Calculated properties

Within hybrid DFT (HSE06), RuCo2Ga (Fm-3m, cubic) is found to have a density of states within about 0.2 eV of the Fermi level of 0.282 states/eV per atom, a spin polarisation near the Fermi level of -2.61 %, a shear modulus (Hill average) of 81.08 GPa, a Young's modulus (Hill average) of 206.8 GPa, an elastic constant C11 of 209.9 GPa and an elastic constant C12 of 125.2 GPa.

Within DFT (PBEsol), V8Pd (I4/mmm, tetragonal) (at 1.5 GPa) is found to have a density of states within about 0.2 eV of the Fermi level of 1.021 states/eV per atom.

HfNi6Sb (P4/mmm, tetragonal) was studied in optB88-vdW, where its density of states within about 0.2 eV of the Fermi level equals 0.519 states/eV per atom.

Within DFT (PBEsol), CaCu2SiAs (I4mm, tetragonal) (on the lattice of CaPd2SiAs) is found to have a density of states within about 0.2 eV of the Fermi level of 0.238 states/eV per atom, a Drude plasma energy (mean over directions) of 4.530 eV, a Drude plasma energy (in the basal plane) of 4.674 eV, a Drude plasma energy (along c) of 4.227 eV, a resistivity times mean free path, ρλ (mean over directions) of 18.54 10⁻¹⁶ Ω m² and a resistivity times mean free path, ρλ (in the basal plane) of 18.07 10⁻¹⁶ Ω m².

SrCu3Zn2 (P6/mmm, hexagonal) was studied in PBEsol+SOC, where its density of states within about 0.2 eV of the Fermi level equals 0.347 states/eV per atom.

MnCo2Al (Fm-3m) (+2.4% biaxial strain in the (111) plane) was studied in DFT-LDA, where its density of states within about 0.2 eV of the Fermi level equals 0.571 states/eV per atom, its mean Fermi velocity equals 1.624 10⁵ m/s, its spin polarisation near the Fermi level equals 65.62 %, its largest spin moment on one atom equals 2.858 μB, its energy relative to the unstrained cell equals 19.48 meV/atom and its mean in-plane stress, positive in tension equals 11.44 GPa.

Within SCAN, AuAgAl2 (P4/mmm) is found to have a density of states within about 0.2 eV of the Fermi level of 0.251 states/eV per atom.

Within hybrid DFT (HSE06), Sc2Ir (I4/mmm, tetragonal) is found to have a density of states within about 0.2 eV of the Fermi level of 0.467 states/eV per atom and a mean Fermi velocity of 5.043 10⁵ m/s.

Within r²SCAN+rVV10, Ta2V3Ni (R-3m, rhombohedral) is found to have a density of states within about 0.2 eV of the Fermi level of 1.077 states/eV per atom.

Within OFR2, TaIrRhZn (I-4m2, tetragonal) is found to have a density of states within about 0.2 eV of the Fermi level of 0.293 states/eV per atom and a mean Fermi velocity of 7.087 10⁵ m/s.

Within rev-vdW-DF2, HfTaAl2 (Cmmm) (on the lattice of TiTaAl2) is found to have a density of states within about 0.2 eV of the Fermi level of 0.535 states/eV per atom and a mean Fermi velocity of 5.185 10⁵ m/s.

PdPtTe2 (Pmmm, orthorhombic) was studied in DFT (r2SCAN), where its density of states within about 0.2 eV of the Fermi level equals 0.141 states/eV per atom.